First-principles data

Compound & Space group & Case & Method & Result & expt. \\
\hline
tetragonal TlInTe2 & I4/mcm & - & PBE & stiffness matrix element C44 10.55 GPa; νH 0.268; isotropic aggregate VP 2.219 km s⁻¹; transverse elastic wave velocity in the polycrystal 1.249 km s⁻¹; ΘD (elastic) 127.3 K & Debye temperature 148 K (TlSe type) \\
B2 MgAg & Pm-3m & Cd substituting for Mg, 1 in 16 & PET-MAD-S 1.6 (machine-learned potential) & ΔE_sub 0.27 eV & - \\
In₄Te₂SeS & Pm, monoclinic & nanosheet, number of layers: 1 & MACE-MPA-0+D3(BJ) (machine-learned potential) & cleaving energy 0.28 J/m^2 & - \\
NaCl-type BaS & - & (110) face, 11.4-Å-thick slab & BLYP+D3(BJ) & electron affinity χ 1.28 eV & BaS (cubic, Fm-3m): electron affinity 0.84 eV (800 K) \\